the Σ43 (761)[-111] symmetric tilt grain boundary in fcc Ir was studied in DFT (r2SCAN), where its smallest distance between two Ir atoms equals 2.48 Å.